DFT results

Compound & Symmetry & Case & Method & Calculated bandgap energy [eV] & experiment \\
\hline
In2GaPSb2 & P3m1 & - & WC & 0.00 & - \\
zincite (ZnO) & - & biaxial ε∥ = +1.5%, (0001) plane & GW (G0W0 from PBE) & 2.04 & unstrained ZnO (P63mc): band gap 3.2 eV (bulk) \\
Mg₇Sn & P6̄m2, #187 & using the Mg₇Al cell parameters & LAK & 0.00 & - \\
Sc₂O₃ & Fdd2, #43 & - & PBE & 2.63 & Sc2O3 (bixbyite, Ia-3): band gap 6.3 eV \\